Computed values

Boltzmann equation in the hybrid HSE06, with Cr's mass set to 27 run on MnCr2O4 in Fd-3m, temperature: 300, grain: 20, mass of: Cr, mass: 27.0 finished: mean width of the phonons, as a share of their frequency, at 300 K by the Boltzmann equation in HSE06, with one element's mass changed = 0.56 %, share of the lattice thermal conductivity that is tunnelling between modes at 300 K by the Boltzmann equation in HSE06, with one element's mass changed = 2.42 %, share of the heat-carrying phonons' scattering that is by four-phonon collisions at 300 K by the Boltzmann equation in HSE06, with one element's mass changed = 3.3 %, free path beyond which half of the heat is carried at 300 K by the Boltzmann equation in HSE06, with one element's mass changed = 120.3 nm
Boltzmann equation in the hybrid HSE06, with Au's mass set to 63.5 run on FeAuO₂ in R3̄m, No. 166, temperature: 300, mass of: Au, mass: 63.5 finished: mean width of the phonons, as a share of their frequency, at 300 K by the Boltzmann equation in HSE06, with one element's mass changed = 1.89 %, share of the lattice thermal conductivity that is tunnelling between modes at 300 K by the Boltzmann equation in HSE06, with one element's mass changed = 1.07 %, share of the heat-carrying phonons' scattering that is by four-phonon collisions at 300 K by the Boltzmann equation in HSE06, with one element's mass changed = 11.5 %, free path beyond which half of the heat is carried at 300 K by the Boltzmann equation in HSE06, with one element's mass changed = 78.0 nm